Simulation summary

Calculations on Ba2MgAg2 in C2/m with r2SCAN yield a modulus of rigidity (G) of 9.8 GPa, a Young's modulus E of 26.0 GPa, a ν of 0.32, a density ρ of 5.10 g/cm^3, a modulus of hydrostatic compression of 23.0 GPa and an elastic anisotropy (universal index) of 1.3.
With r2SCAN, we obtain for Hf2Sn in Pnma a L* of 77, an a* coordinate in CIELAB color space of 0.00, a color parameter b* of 3 and a C* value in CIELAB color space of 3.
Calculations on Pr2AuP2O in C2/m with HSE06 (remark: 4f levels left out) yield a calculated electronic band gap of 0.0 eV.
With r2SCAN, we obtain for Ca3Pt5Zn6 in Pmmn a d_NN(Pt–Zn) of 2.56 Å, a d_NN(Ca–Pt) of 3.00 Å and a d_NN(Ca–Zn) of 3.01 Å.
Calculations on CsReBrCl3 in Ama2 with r2SCAN+rVV10 yield a formation energy of -1.3 eV per atom.
With r2SCAN+U, we obtain for CeBi2O4Te in P4/mmm a Ce atomic magnetic moment μ(Ce) of 0.10 μ_B.
Calculations on Sc8P3OS4 in R-3m with r2SCAN (remark: metallic, and in good metals electrons carry most of the heat) yield a ratio of bulk modulus to shear modulus of 1.46, a longitudinal wave velocity of 7.55 km s⁻¹, a shear wave velocity of 4.52 km s⁻¹, an average speed of sound of 5.00 km s⁻¹, a Θ_D of 575 K and a minimum lattice thermal conductivity κ_min of 1.4 W m⁻¹ K⁻¹.
With r2SCAN+U, we obtain for Rb3Co2PaO6 in C2/m a μ_0M_s of 0.38 T.
With r2SCAN, we obtain for Ruddlesden-Popper Ba2SnO4 a bulk modulus of 110 GPa.
Calculations on ScPS4 in P-1 with HSE06 yield a calculated smallest direct gap of 2.89 eV and a bandgap calculated with spin–orbit coupling (SOC) of 2.73 eV.
With r2SCAN+U shifted to the HSE06 gap, we obtain for alluaudite-like AgNi3(HPO4)2(PO4) a photon energy hν at the 1 per micron onset of direct absorption of 4.78 eV, a calculated optical absorption onset relative to E_g of 0.07 eV, a photon energy hν at the 10 per micron onset of direct absorption of 6.15 eV, a direct absorption coefficient at 589 nm of 0.00 per μm and a photovoltaic efficiency limit of a 0.5 μm film from direct optical transitions of 0.0 %.
With HSE06, we obtain for LaHICl in P63mc a calculated smallest direct gap of 4.59 eV, a bandgap calculated with spin–orbit coupling (SOC) of 4.24 eV and a calculated spin-orbit-corrected direct band-gap energy of 4.29 eV.